Calculated properties

Compound & Space group & Case & observed & Functional & Remark & Result \\
\hline
C$_4$N$_5$S$_3$ & P$\bar{1}$, no. 2 & - & - & r2SCAN+D4 & - & average DOS within approximately ±0.4 eV of the Fermi level 0.182 states/eV per atom \\
C$_7$Cr$_3$Mo$_3$N$_5$W$_6$ & P1, no. 1 & (001)-plane biaxial strain: +1%, cell clamped out of plane & - & DFT-HSE06 & - & average DOS within approximately ±0.4 eV of the Fermi level 0.268 states/eV per atom; strain energy 5.321 meV/atom; mean in-plane normal stress in the tension-positive convention 8.750 GPa \\
ZrMo2Se8 & C2/m & - & - & DFT-r2SCAN & - & average DOS within approximately ±0.4 eV of the Fermi level 0.507 states/eV per atom \\
low-temperature monoclinic barium bismuth oxide & P2$_1$/c, no. 14 & +3% biaxial strain parallel to (001) & - & DFT-PBEsol & - & average DOS within approximately ±0.4 eV of the Fermi level 0.096 states/eV per atom; strain energy 19.08 meV/atom; mean in-plane normal stress in the tension-positive convention 6.219 GPa \\
Ni$_2$O$_8$PSb & Imm2, no. 44 & - & - & r2SCAN+rVV10 & - & average DOS within approximately ±0.4 eV of the Fermi level 0.145 states/eV per atom; spin polarization near the Fermi level 71.84 %; maximum atom-resolved spin moment 1.061 μB \\
NpSn$_3$ & Pm$\bar{3}$m, no. 221 & - & ordered moment 0.28 μB (for Np) & DFT-PBEsol & - & average DOS within approximately ±0.4 eV of the Fermi level 1.659 states/eV per atom; largest normal-mode wavenumber at the simulation cell's Brillouin-zone center 154.2 cm⁻¹; maximum atom-resolved spin moment 3.752 μB \\
CuMoO4-III & P-1 & -1% biaxial strain in the (001) plane & - & AM05 & - & average DOS within approximately ±0.4 eV of the Fermi level 0.409 states/eV per atom; maximum atom-resolved spin moment 0.001 μB \\
Ag$_4$AuBi$_2$CuTe$_8$ & I$\bar{4}$m2, no. 119 & - & - & MS-B86bl & - & average DOS within approximately ±0.4 eV of the Fermi level 0.580 states/eV per atom \\
Ti2SnPtS8 & P2/m & - & - & GFN1-xTB (tight binding) & doubtful: it relaxed to a cell whose proportions differ from the given one's by over 8% & average DOS within approximately ±0.4 eV of the Fermi level 0.585 states/eV per atom \\
neptunium disilicide & C2/c, no. 15 & (010)-plane biaxial strain: +3%, cell clamped out of plane & - & N12 & - & average DOS within approximately ±0.4 eV of the Fermi level 1.695 states/eV per atom; maximum atom-resolved spin moment 3.558 μB \\
Fe$_6$IrPtTi$_8$ & I4/mmm, no. 139 & -1% biaxial strain parallel to (110) & - & HSE12s & - & average DOS within approximately ±0.4 eV of the Fermi level 0.365 states/eV per atom \\
AsBa$_2$BiCu$_2$ & P$\bar{6}$m2, no. 187 & under 1 GPa & - & BLYP & - & average DOS within approximately ±0.4 eV of the Fermi level 0.183 states/eV per atom \\
Ag$_3$Au$_5$Ti$_4$ & I4mm, no. 107 & I4mm ordered phase, 60% dissimilar pairs & - & DFT-PBEsol & - & average DOS within approximately ±0.4 eV of the Fermi level 0.430 states/eV per atom; relative energy E$_{rel}$ (reference: Imm2 ordering) 1.805 meV/atom \\
BaCrV2O8 & P-3m1 & on the lattice of BaMoV2O8 & - & DFT-PBEsol & - & average DOS within approximately ±0.4 eV of the Fermi level 0.278 states/eV per atom; spin polarization near the Fermi level 99.95 %; maximum atom-resolved spin moment 1.782 μB \\
O$_3$Sr$_2$Y & P$\bar{3}$m1, no. 164 & P3m1 ordered phase, 17% dissimilar pairs & - & HISS+SOC & - & average DOS within approximately ±0.4 eV of the Fermi level 0.162 states/eV per atom \\
BCCoSc & Pm, no. 6 & Pm ordered phase, 100% dissimilar pairs & - & r2SCAN+rVV10 & - & average DOS within approximately ±0.4 eV of the Fermi level 0.577 states/eV per atom; relative energy E$_{rel}$ (reference: Pmm2 ordering) -47.51 meV/atom \\